DFT-PBEsol gives CaMgSF₂ in P4mm an electron effective mass m* of 0.41 m_e. MGGAC predicts that InAl₂Se₃ in C2/m has an electron effective mass m* of 0.60 m_e. r2SCAN+SOC predicts that Tl₂HSCl in P4mm has an electron effective mass m* of 0.50 m_e. mBJ predicts that Ag₂YBiTe₄ in P2/m (remark: doubtful: the gap is so narrow that the bands may be inverted) has an electron effective mass m* of 0.18 m_e. DFT-PBEsol gives Sc₂Ga₂InN₅ in Immm an electron effective mass m* of 0.52 m_e. WC predicts that Rb5CuO2Te in P4/mmm has an electron effective mass m* of 0.47 m_e. DFT (LDA) gives LaSbAs₂O₈ in I-4 an electron effective mass m* of 0.73 m_e. MGGAC gives Cu₂GaBS₄ in I-4 an electron effective mass m* of 0.60 m_e. DFT-r2SCAN predicts that Mg3Zn3SSe2Te3 in Pm has an electron effective mass m* of 0.18 m_e. DFT-PBEsol gives AgCu₂VSe₄ in P-42m an electron effective mass m* of 1.62 m_e. DFT-HSE06 gives Cu₂CdSnS₂Se₂ in C2 an electron effective mass m* of 0.12 m_e. SCAN+rVV10 predicts that Na₂TeO₄ (disodium tellurate) in I-42m has an electron effective mass m* of 0.62 m_e. DFT-HSE06 predicts that BeCdGe₂As₄ in I-42m (remark: doubtful: the gap is so narrow that the bands may be inverted) has an electron effective mass m* of 0.13 m_e. DFT-r2SCAN predicts that BaIn2Se2Te2 in Cccm has an electron effective mass m* of 0.37 m_e. DFT-r2SCAN predicts that Sr₂SnSe₃ in P-3m1 has an electron effective mass m* of 0.27 m_e. DFT-PBEsol gives Li4Ag4Se3S in Cm an electron effective mass m* of 0.18 m_e.